First-principles data

PtCu2 (space group Fm-3m, #225) by EAM (force field) (remark: without LO-TO splitting) → highest-frequency Γ mode without LO–TO splitting 199 cm⁻¹
Lu2MoO6 (space group I-42m, #121) by r²SCAN (remark: without LO-TO splitting) → highest-frequency Γ mode without LO–TO splitting 961 cm⁻¹
ordered Mg0.5Zn0.5La (space group Fm-3m, #225) by GGA-PBEsol (remark: without LO-TO splitting) → highest-frequency Γ mode without LO–TO splitting 209 cm⁻¹
Ir5Tl (space group Cmmm), on the lattice of Pt5Tl by r²SCAN (remark: without LO-TO splitting) → highest-frequency Γ mode without LO–TO splitting 168 cm⁻¹
InMnGaF6 (space group P312, #149), -1.5% biaxial strain in the (0001) plane by PET-OMat-S (machine-learned potential) (remark: without LO-TO splitting) → highest-frequency Γ mode without LO–TO splitting 473 cm⁻¹
ZnSnBi2 (space group I-42d, #122) by GGA-PBEsol (remark: without LO-TO splitting) → highest-frequency Γ mode without LO–TO splitting 171 cm⁻¹
Mn3Si (space group P63/mmc, #194) by HSE (remark: not the ground state; doubtful; without LO-TO splitting) → highest-frequency Γ mode without LO–TO splitting 266 cm⁻¹
MgScPt (space group Cmcm, #63), -4.5% biaxial strain in the (001) plane by PET-OMat-S (machine-learned potential) (remark: without LO-TO splitting) → highest-frequency Γ mode without LO–TO splitting 337 cm⁻¹
PtIr2Cu3 (space group P-6m2, #187), +2.25% biaxial strain in the (0001) plane by HSE (remark: without LO-TO splitting) → highest-frequency Γ mode without LO–TO splitting 227 cm⁻¹
RbBiTe2 (space group R-3m, #166) by PET-OMAD-S (machine-learned potential) (remark: without LO-TO splitting) → highest-frequency Γ mode without LO–TO splitting 125 cm⁻¹
Cs3AuBr2 (space group I4/mmm, #139), on the lattice of Cs3AuI2 by N12 (remark: without LO-TO splitting) → highest-frequency Γ mode without LO–TO splitting 61 cm⁻¹
ordered In0.375Ga0.625P0.25As0.75 (space group R3m, #160), +1.2% shear strain between [1-100] and [0001] by PET-OMAD-S (machine-learned potential) (remark: without LO-TO splitting) → highest-frequency Γ mode without LO–TO splitting 348 cm⁻¹
Li2NaInCl6 (space group R3, #146), on the lattice of Li2AgInCl6 by r²SCAN (remark: without LO-TO splitting) → highest-frequency Γ mode without LO–TO splitting 288 cm⁻¹
MoN (space group P63/mmc, #194), +2.4% biaxial strain in the (10-10) plane by HSE (remark: without LO-TO splitting) → highest-frequency Γ mode without LO–TO splitting 598 cm⁻¹
Ba6HfO8 (space group Fm-3m, #225) by GGA-PBEsol (remark: without LO-TO splitting) → highest-frequency Γ mode without LO–TO splitting 547 cm⁻¹
Na4RaP2 (space group R-3m, #166), -3% uniaxial strain along [1-100] by r²SCAN (remark: without LO-TO splitting) → highest-frequency Γ mode without LO–TO splitting 262 cm⁻¹
B4NAs2Bi (space group I-4, #82) by SevenNet-l3i5 (machine-learned potential) (remark: without LO-TO splitting) → highest-frequency Γ mode without LO–TO splitting 623 cm⁻¹
YFeB2O6 (space group R-3, #148) by HSE (remark: not the ground state; without LO-TO splitting) → highest-frequency Γ mode without LO–TO splitting 1258 cm⁻¹
In3Ga2P2Bi3 (space group C2, #5) by PET-MAD-S 1.6 (machine-learned potential) (remark: without LO-TO splitting) → highest-frequency Γ mode without LO–TO splitting 320 cm⁻¹
LiMoOsGa (space group F-43m, #216), on the lattice of LiMoOsAl by HSE (remark: without LO-TO splitting) → highest-frequency Γ mode without LO–TO splitting 457 cm⁻¹
TaNbAsSb (space group Pmm2) by r²SCAN (remark: without LO-TO splitting) → highest-frequency Γ mode without LO–TO splitting 254 cm⁻¹
Ni2PdSn (space group P63/mmc) by PET-OMat-S (machine-learned potential) (remark: without LO-TO splitting) → highest-frequency Γ mode without LO–TO splitting 241 cm⁻¹
Ca4OS3 (space group Pmn21, #31), +1.2% shear strain between [100] and [010] by PET-MAD-S 1.6 (machine-learned potential) (remark: without LO-TO splitting) → highest-frequency Γ mode without LO–TO splitting 375 cm⁻¹
Sb3Al2N5 (space group I-4m2, #119) by r²SCAN (remark: without LO-TO splitting) → highest-frequency Γ mode without LO–TO splitting 721 cm⁻¹
OsGa3 (space group P42/mnm, #136), at 6 GPa by r²SCAN (remark: without LO-TO splitting) → highest-frequency Γ mode without LO–TO splitting 328 cm⁻¹
BaMnAs (space group P4/nmm, #129) by r²SCAN (remark: doubtful: it relaxed to a cell whose proportions differ from the given one's by over 8%; without LO-TO splitting) → highest-frequency Γ mode without LO–TO splitting 205 cm⁻¹
TaMo6 (space group R-3m, #166) by r²SCAN (remark: without LO-TO splitting) → highest-frequency Γ mode without LO–TO splitting 234 cm⁻¹
A15 V3Au (space group Pm-3n) by GGA-PBEsol (remark: without LO-TO splitting) → highest-frequency Γ mode without LO–TO splitting 238 cm⁻¹
Be2SnSiAs4 (space group I-4), -0.8% biaxial strain in the (110) plane by HISS (remark: without LO-TO splitting) → highest-frequency Γ mode without LO–TO splitting 579 cm⁻¹
Cu2HgSnSe2Te2 (space group Fmm2, #42) by optB88-vdW (remark: without LO-TO splitting) → highest-frequency Γ mode without LO–TO splitting 187 cm⁻¹
TiAgAl (space group P63/mmc) by GGA-PBEsol (remark: without LO-TO splitting) → highest-frequency Γ mode without LO–TO splitting 312 cm⁻¹
SrPb2SnTe4 (space group P2/m, #10) by r²SCAN (remark: without LO-TO splitting) → highest-frequency Γ mode without LO–TO splitting 129 cm⁻¹